Simulation summary

1. hexagonal ZnTiO3, (0001)-plane biaxial strain: +3%: PBEsol (remark: doubtful) m_e* 3.09 m₀
2. Co-Pt-Cu compound CoPt6Cu5 (No. 71): r2SCAN heat of formation -0.16 eV atom⁻¹
3. Sc-Bi compound Sc5Bi (No. 65): PET-MAD-S 1.6 (machine-learned potential) (remark: without LO-TO splitting) highest optical phonon frequency at Γ 225 cm-1
4. Ir-Pd compound IrPd2 (No. 139), external pressure of 8 GPa: r2SCAN length of lattice vector a 2.729 Å, unit-cell edge length c 11.48 Å, theoretical density 15.73 g/cc, average nearest-neighbor distance 2.697 Å, distance from iridium to the closest atom in its first coordination shell 2.697 Å, longest Ir–neighbour distance in the first coordination sphere 2.729 Å